First-principles data

r2SCAN ΔSCF on r2SCAN+rVV10 geometries gives a surface Hf atom (bonded to 5 O, and to F of the adsorbate; 0.9 Å below the adsorbate-free surface's top heavy atom; one of 2 alike) beside reacted XeF2 (split into Xe (on Hf) and 2 × F (on Hf)) on clean m-HfO2(001) (surface coverage 0.95 nm⁻²) (remark: its lab check passed, but had no case like this; the surface is metastable, as it has a lower form; its calibration, in a metal, may not carry over; other products may be lower; less sure for a transition metal in a compound) a Hf 4f7/2 BE (vs. E_vac of the adsorbate-free surface, one-point calibration to experiment) of 21.94 eV.